Simulation summary

We ran DFT (r2SCAN) on an O atom (bonded to 2 In and 2 Ga; to 2 In, 1 Ga and 1 Zn without the defect; 3.94 Å from the defect) at an O vacancy holding one H (charge -1; as H on metal; the missing O was bonded to 1 In, 1 Ga and 1 Zn; nearest metals Zn at 1.6 Å, In at 2.0 Å, Ga at 2.5 Å, Zn at 3.1 Å and Zn at 3.5 Å) in amorphous InGaZnO4 generated with a cooling rate of 270 K/ps (remark: not checked against measurements; a learned potential made the glass; it may ionize in a larger cell; metals trap two of the electrons, and in HSE06 such forms are almost never as stable as charge +1; includes a lasting rearrangement of the glass; without the cell's charged background, about 0.2 eV higher per unit of positive charge; with the core hole its sign may differ) and found that its initial-state ΔBE(O 1s) vs. the O mean in the defect-free film is 0.01 eV and its initial-state ΔBE(O 1s) vs. the same atom without the defect is 0.34 eV.